La$_{3}$NiAl$_{5}$ (P$\bar{6}$2m) by DFT (r2SCAN) → plasma frequency 2.39 eV, rms Fermi velocity 3.11 ×10⁵ m/s, resistivity times mean free path 28.5 ×10⁻¹⁶ Ω m², lowest plasma frequency 2.29 eV, highest plasma frequency 2.44 eV, resistivity times mean free path along best axis 28.5 ×10⁻¹⁶ Ω m²